First-principles data

| crystal | symmetry | system | theory | remark | result |
|---|---|---|---|---|---|
| scission of SiF$_{3}$N(CH$_{3}$)$_{2}$* into SiF$_{2}$N(CH$_{3}$)$_{2}$* and F* on the (011) face of PtSi terminated by Si (axes b < a < c) | - | - | r2SCAN+rVV10//rev-vdW-DF2 | not checked against measurements | ΔE of reaction with adsorbates at infinite separation -1.25 eV |
| reaction of [Co(H$_{2}$O)$_{6}$]²⁺ with C$_{4}$H$_{4}$O$_{4}$²⁻ in water to give [Co(C$_{4}$H$_{4}$O$_{4}$)(H$_{2}$O)$_{5}$] and H$_{2}$O | - | ligand, in any protonation state: succinate | LC-ωPBE-D3(BJ)/SMD//B3LYP-D4 with no outer waters | the same calculation in ωB97M-V/SMD missed its lab check; the method's mean absolute error on like measurements is 8.8 log units | common logarithm of the equilibrium binding constant at 25 °C 12.5 |
| fcc copper(001) / fcc rhodium(001) | - | listed from the bottom up, matched at 10:9 surface cells, strained by up to 0.4%, each crystal's close-packed rows turned from the last one's by 18° | LAK + Landauer transport | the same calculation in r2SCAN missed its lab check; an idealized interface | RA 0.529 fΩ m²; mean electron reflectance for upward incidence from the lower Cu 23.3 %; average electron reflection coefficient, incident from the top Rh 65.4 %; area-normalised Landauer conductance, G/A 0.8380 ×10¹⁵ S/m² |
| c-BP | - | N interstitial ($\mathrm{N_{i}}$), charge +1, no free-carrier scattering, 1e20 defects/cm³ | PBEsol (partly with r2SCAN force constants) + T-matrix and Boltzmann transport | the same calculation in r2SCAN missed its lab check on dopants that give free carriers; from a small supercell, whose images affect the defect strongly | average rate of phonon scattering by defects at 1.5 THz 0.21 ns⁻¹; average rate of phonon scattering by defects at 2 THz 0.73 ns⁻¹; average rate of phonon scattering by defects at 3 THz 5.4 ns⁻¹; average rate of phonon scattering by defects at 4 THz 35 ns⁻¹; average rate of phonon scattering by defects at 6 THz 160 ns⁻¹; average rate of phonon scattering by defects at 8 THz 100 ns⁻¹ |
| TiCl$_{4}$(g) + 4 SiH$_{2}$I$_{2}$(g) → TiSi$_{2}$(s) + 2 SiCl$_{2}$(g) + 8 HI(g) | - | - | r2SCAN+rVV10//rev-vdW-DF2 | this method missed its lab check, putting depositions too far uphill | electronic energy of reaction 8.80 eV; free energy change of the reaction at 200 °C, 1 bar of each gas 5.33 eV; free energy change of the reaction at 300 °C, 1 bar of each gas 4.70 eV; free energy change of the reaction at 400 °C, 1 bar of each gas 4.06 eV |
| monoclinic P21/c Hf$_{0.5}$Zr$_{0.5}$O$_{2}$ with 6.25% cation-site Ca doping and 3.12% of O sites vacant for charge compensation | - | stress-free, one quasi-random Hf15Zr15Ca2O62 cell | PBEsol | - | direction-averaged clamped-strain static permittivity 19.0; lowest eigenvalue of the clamped static dielectric tensor 15.9; intermediate principal value of the clamped static dielectric tensor 20.0; highest principal component of the static clamped-strain permittivity 21.0 |
| amorphous mixed oxide of indium, gallium and zinc in the atomic proportions 1:1:2 | - | O atom (neighbours Ga at 1.84 Å (which has 4 O), Ga at 1.89 Å (5 O), Zn at 1.92 Å (5 O)), defect-free, quenched sample 2, 1 eV broadening, energy scale calibrated to ZnO's measured peak | r2SCAN with a full core hole | such values missed their lab check; a learned potential made the glass | O K-edge absorption onset at a cross section of 0.25 Mb 532.68 eV; spectral centroid E$_{c}$ of the oxygen K-edge absorption in the range 528 to 548 eV 538.94 eV; O K-edge XAS peak position (1st of 3 peaks) 534.7 eV; O K-edge XAS peak position (peak 2 of 3) 538.6 eV; energy position of peak 3 of 3 in the O K-edge absorption spectrum 544.1 eV |
| reaction Cu(cod)* → Cu* + cod* on Al-terminated θ-CuAl2(001) | - | cod: 1,5-cyclooctadiene | harmonic transition-state theory on rev-vdW-DF2 | this method missed its lab check on barriers; the saddle has no imaginary mode on a rigid slab; the surface itself rearranges | log10 of the rate constant of the forward reaction in s⁻¹ at 200 °C 6.0; log10 of the rate constant of the forward reaction in s⁻¹ at 300 °C 7.2; log10 of the rate constant of the forward reaction in s⁻¹ at 400 °C 8.1 |
| otherwise clean GaN(10$\bar{1}$0) surface | - | reaction CH3* + H* → CH4(g) (recombinative desorption) at two bonded surface atoms (Al-CH3 and N-H), 1.32 nm² cell | transition-state theory on HSE06-D3(BJ)//r2SCAN+rVV10 | r2SCAN+rVV10 missed its lab check on barriers | base-10 logarithm of the barrier-crossing rate constant in s⁻¹ at 700 °C 3.3; base-10 logarithm of the barrier-crossing rate constant in s⁻¹ at 900 °C 5.0; base-10 logarithm of the barrier-crossing rate constant in s⁻¹ at 1100 °C 6.2 |
| tetragonal (P42/nmc) ZrO2 with Sc on 6.25% of the cation sites and compensating vacancies on 1.56% of the O sites | - | clamped to the polar phase's (111) plane at +2% biaxial strain, in its own lowest orientation, one quasi-random Zr30Sc2O63 cell | LDA | the same calculation in r2SCAN+rVV10 missed its lab check; the tetragonal cell is distorted, and is tetragonal only on average | film energy relative to the polar orthorhombic phase (Pca2_1) film -5.5 meV per formula unit |
| OH-covered wurtzite CoO(0001) (5.7 bridging OH/nm²) as a model for the native oxide on Co | - | HfCl4 adsorbed on a full inhibitor layer of aniline (bound by aniline + OH* → C6H6N* + H2O; 3.6 per nm²), less one molecule per cell,, 1.40 nm² cell, gas at 10 Pa | transition-state theory on optB88-vdW//r2SCAN+rVV10 | not checked against measurements; this method nearly closes the oxide's gap; with estimated vibrations | log10 of the equilibrium fractional coverage by the intact molecule at 250 °C, ignoring reactions 0.0 |
| amorphous InGaZnO4 of low density (5.53 g/cm³) | - | 11 O atoms (those within 4 Å of the defect) at interstitial H (charge -1; as H on metal; nearest metals In at 1.8 Å, In at 2.0 Å, In at 3.3 Å, Zn at 3.4 Å and Ga at 3.4 Å) | r²SCAN | not checked against measurements; a learned potential made the glass; usually not the lowest form at this charge; without the cell's charged background, about 0.2 eV higher per unit of positive charge | average initial-state O 1s core-level binding energy shift relative to the same atoms in the defect-free structure -0.19 eV |
| wurtzite ZnO(0001) with a bridging hydroxyl coverage of 5.6 OH/nm² | - | reaction O-H* + Sn(OMe)4 → O-Sn(OMe)3* + MeOH (first ligand exchange), 1.08 nm² cell | RPBE//r2SCAN+rVV10 | not checked against measurements; other bonds change too; the polar slab has an unscreened field | binding energy before reaction (negative if bound) -0.97 eV |
| water-solvated SiH$_{3}$-SnH$_{3}$ | - | before any attack on the bond shown by the dash | ωB97M-V/SMD//B3LYP-D4 | - | Wiberg bond order between the central Si and the leaving Sn 0.99; IAO net charge q(Si) of the central atom 0.31 e; intrinsic atomic orbital (IAO) charge of the departing tin 0.55 e; HOMO eigenvalue -9.664 eV; lowest unoccupied MO energy (orbital may be spatially diffuse) 0.976 eV |
| an adlayer of atomic Mo on Mo(110) | - | 1.12 nm² cell | RPBE//rev-vdW-DF2 | not checked against measurements; lies above a mixture of thinner and denser layers in rev-vdW-DF2 | mean energy of formation per adsorbate from Mo(s) at 3.6 per nm² 0.61 eV; mean energy of formation per adsorbate from Mo(s) at 5.3 per nm² 0.56 eV; mean energy of formation per adsorbate from Mo(s) at 7.1 per nm² 0.40 eV; mean energy of formation per adsorbate from Mo(s) at 8.9 per nm² 0.37 eV; mean energy of formation per adsorbate from Mo(s) at 10.7 per nm² 0.24 eV; mean energy of formation per adsorbate from Mo(s) at 12.5 per nm² 0.16 eV |
| ScAl | Pm$\bar{3}$m | Sc vacancy ($\mathrm{V_{Sc}}$) | r2SCAN + dilute-defect thermodynamics with r2SCAN vibrations | this method missed its lab check on diffusion in compounds | lg c$_{d}$ at thermal equilibrium, 400 °C, stoichiometric material, c$_{d}$ per lattice site -6.1; log₁₀ of the thermal-equilibrium defect concentration per lattice site at 400 °C for an 0.2 at.% Al excess -4.2; log₁₀ of the thermal-equilibrium defect concentration per lattice site at 400 °C for an 0.2 at.% Sc excess -7.8 |